Simulation summary

Task: estimate the PBEsol on r2SCAN geometries result for rhodium impurity atoms dissolved in Hf (P6_3/mmc) (remark: the same calculation in r2SCAN missed its lab check on differences between solutes).
Answer: equilibrium activation energy of diffusion by vacancies, from its most stable site 3.02 eV